zirconium manganese germanide ZrMnGe2 (#129) | r2SCAN+rVV10 | magnetic moment: 0.61 μB per atom
intermetallic MnCo4 (110) (#87), film thickness 11.6 Å | DFT-HSE06 | magnetic moment: 2.31 μB per atom